Formula, System, Theory, Remark, Result
bare C54-TiSi2(001), "C atom (bonded to H, 2 C and Hf; one of 2 alike) of intact adsorbed HfCp(NMe2)3, coverage 0.64 per nm²", RPBE ΔSCF on r²SCAN+rVV10 geometries, "its lab check passed, but had no case like this; the thin slab distorts; the surface is metastable, as it has a lower form; partly dissociated, with a bond stretched by over 18%", "core-level C 1s binding energy (from the Fermi level, calibrated to one measured line) 284.30 eV"
"hydroxylated monoclinic HfO2(-111), with 2.3 terminal OH and 2.3 bridging OH per nm²", "C atom (in C5H13O2Si; bonded to 3 H and C) of the adsorbed product of the step O-H* + Si(nPr)(OMe)3 → O-Si(nPr)(OMe)2* + MeOH, coverage 0.76 per nm²", PBEsol ΔSCF on r²SCAN+rVV10 geometries, "its lab check passed, but had no case like this; the product may have lower forms", "core-level C 1s binding energy (from the vacuum level of the adsorbate-free surface, calibrated to one measured line) 289.92 eV"
β-Si3N4(0001) with 6.0 F and 6.0 NH per nm², "C atom (in C4H10AlO; bonded to H, O and 2 C) of reacted AlMe2(OiPr) (split into C4H10AlFO (with F from the slab, on F) and CH3 (on Si)), coverage = 0.67/nm2", r²SCAN ΔSCF on r²SCAN+rVV10 geometries, "its lab check passed, but had no case like this; other products may be lower", "core-level C 1s binding energy (from the vacuum level of the adsorbate-free surface, calibrated to one measured line) 291.28 eV"
amorphous SiO2 with 4.1 Si-CH3 per nm², "C atom (in a molecule with no bond to the surface; bonded to 3 F and C) of intact adsorbed CF3COOH, coverage 0.69 per nm²", HSE06 ΔSCF on r²SCAN+rVV10 geometries, "its lab check passed, but had no case like this; one small patch, and a learned potential made the glass", "core-level C 1s binding energy (from the vacuum level of the adsorbate-free surface, calibrated to one measured line) 298.06 eV"
"(111)-oriented CoSi₂ with a bare surface ending in the atomic planes Si, Co, Si", "C atom (bonded to 3 H and C; one of 4 alike) of intact adsorbed Si(OEt)4, coverage = 0.91/nm2", RPBE ΔSCF on r²SCAN+rVV10 geometries, "its lab check passed, but had no case like this; the hole is probably overscreened in this small cell", "core-level C 1s binding energy (from the Fermi level, calibrated to one measured line) 285.16 eV"
bare Rh(111) surface, "C atom (in C2H5Zn; bonded to 3 H and C) of the adsorbed product of the step ZnEt2 → ZnEt* + Et*, coverage = 1.01/nm2", r²SCAN ΔSCF on r²SCAN+rVV10 geometries, "its lab check passed, but had no case like this; the product may have lower forms", "core-level C 1s binding energy (from the Fermi level, calibrated to one measured line) 283.98 eV"
bare α-Al2O3(0001), "C atom (in C2H6FSi; bonded to 3 H and Si; one of 2 alike) of reacted SiMe3F (split into C2H6FSi (on Al and O) and CH3 (on Al)), coverage 0.73 per nm²", PBEsol ΔSCF on r²SCAN+rVV10 geometries, "its lab check passed, but had no case like this; other products may be lower", "core-level C 1s binding energy (from the vacuum level of the adsorbate-free surface, calibrated to one measured line) 289.56 eV"
pristine TiN (100) facet, "C atom (bonded to O and 2 C) of intact adsorbed acetylacetone (enol), coverage = 0.86/nm2", r²SCAN ΔSCF on r²SCAN+rVV10 geometries, "its lab check passed, but had no case like this", "core-level C 1s binding energy (from the Fermi level, calibrated to one measured line) 286.04 eV"
bare W(110) surface, "C atom (bonded to H and 2 N) of intact adsorbed 1,2,4-triazole, coverage = 0.88/nm2", RPBE ΔSCF on r²SCAN+rVV10 geometries, "its lab check passed, but had no case like this", "core-level C 1s binding energy (from the Fermi level, calibrated to one measured line) 285.74 eV"
bare (100)-oriented silicon surface with asymmetric dimers in a primitive (2×2) pattern, "C atom (in C2H5S; bonded to 2 H, C and S) of reacted EtSH (split into C2H5S (on Si) and H (on Si)), coverage = 0.85/nm2", HSE06 ΔSCF on r²SCAN+rVV10 geometries, "its lab check passed, but had no case like this; other products may be lower", "core-level C 1s binding energy (from the vacuum level of the adsorbate-free surface, calibrated to one measured line) 290.19 eV"
"(2×2)-O/Ru(0001) (0.25 ML, hcp hollow)", "C atom (bonded to 3 H and C) of intact adsorbed EtCOOH, coverage = 0.99/nm2", RPBE ΔSCF on r²SCAN+rVV10 geometries, "its lab check passed, but had no case like this; the hole is probably overscreened in this small cell", "core-level C 1s binding energy (from the Fermi level, calibrated to one measured line) 285.20 eV"
gaseous tetramethylsilane (SiMe4), "C atom (bonded to 3 H and Si; one of 4 alike), isolated molecule", HSE06 ΔSCF on r²SCAN+rVV10 geometries, -, "core-level C 1s binding energy (from the vacuum level, calibrated to one measured line) 289.75 eV; core-level C 1s binding-energy shift (relative to C bonded to 4 H in gaseous CH4) -1.09 eV"
bare Ir(111) surface, "C atom (in CO; bonded to O, and to Ir of the surface; one of 2 alike) of the adsorbed product of the step W(CO)5* → W(CO)4* + CO* (earlier: W(CO)6 dissociates at its bond to CO), coverage = 0.98/nm2", r²SCAN ΔSCF on r²SCAN+rVV10 geometries, "its lab check passed, but had no case like this; the product may have lower forms", "core-level C 1s binding energy (from the Fermi level, calibrated to one measured line) 286.14 eV"
bare Mo(110) surface, "C atom (bonded to 2 H and C, and to 3 Mo of the surface) of intact adsorbed (2,4-dimethylpentadienyl)(ethylcyclopentadienyl)ruthenium, coverage = 0.89/nm2", r²SCAN ΔSCF on r²SCAN+rVV10 geometries, "its lab check passed, but had no case like this; partly dissociated, with a bond stretched by over 18%", "core-level C 1s binding energy (from the Fermi level, calibrated to one measured line) 284.37 eV"
hydroxylated (0001) surface of hexagonal La₂O₃ with 10.0 OH groups per nm², "C atom (in C2H5S; bonded to 3 H and C) of the adsorbed product of the step OH* + EtSH → SEt* + H2O, coverage = 0.83/nm2", HSE06 ΔSCF on r²SCAN+rVV10 geometries, "its lab check passed, but had no case like this; one of several forms of this termination; the surface is metastable, as it has a lower form; the product may have lower forms; a little less sure, as it converged slowly", "core-level C 1s binding energy (from the vacuum level of the adsorbate-free surface, calibrated to one measured line) 289.29 eV"
bare a-InGaZnO₄ surface, "C atom (bonded to H and 2 C, and to Zn of the surface) of intact adsorbed MgCp2, coverage = 0.86/nm2", PBEsol ΔSCF on r²SCAN+rVV10 geometries, "its lab check passed, but had no case like this; one small patch, and a learned potential made the glass; partly dissociated, with a bond stretched by over 18%; at best metastable, as a reacted form is lower", "core-level C 1s binding energy (from the vacuum level of the adsorbate-free surface, calibrated to one measured line) 289.92 eV"
hydroxylated (1̄11) face of monoclinic-phase ZrO₂ bearing 4.5 bridging OH groups per square nanometer, "C atom (bonded to 3 H and C; one of 2 alike) of intact adsorbed acetylacetone (enol), coverage = 0.75/nm2", r²SCAN ΔSCF on r²SCAN+rVV10 geometries, "its lab check passed, but had no case like this; at best metastable, as a reacted form is lower; a bond of the surface opens", "core-level C 1s binding energy (from the vacuum level of the adsorbate-free surface, calibrated to one measured line) 289.75 eV"
gaseous 1-isopropylcyclopentadiene (iPrCpH), "C atom (bonded to 2 H and 2 C), isolated molecule", RPBE ΔSCF on r²SCAN+rVV10 geometries, -, "core-level C 1s binding energy (from the vacuum level, calibrated to one measured line) 290.56 eV; core-level C 1s binding-energy shift (relative to C bonded to 4 H in gaseous CH4) -0.28 eV"